Calculated properties

Q: What does HISS give for the (10-11) surface plane of Cr7Nb6 in #166 (thickness t = 12.5 Å)?
A: The calculated energy gap is 0.00 eV.

Task: estimate the HSE06 result for Li(Cu) in γ-CuTi in #129 (with 25% lithium).
Answer: electronic DOS in a window of about ±0.4 eV centered on the Fermi energy 0.460 states/eV per atom